Calculated properties

Task: estimate the DD-PBE0 result for one added water molecule (whole or as two hydroxyls) in amorphous Ga-Zn oxide (Ga:Zn = 2:1) (at a site beside a void where it rests at charge 0 as two hydroxyls, with O bonded to Zn at 1.99 Å, Zn at 2.00 Å, Zn at 2.18 Å, and O bonded to Zn at 2.01 Å, Zn at 2.04 Å, Ga at 2.12 Å) (remark: a learned potential made the glass; not checked against measurements, and a related check on crystals missed; one site in one model).
Answer: energy change on splitting the molecule into two hydroxyl groups -1.09 eV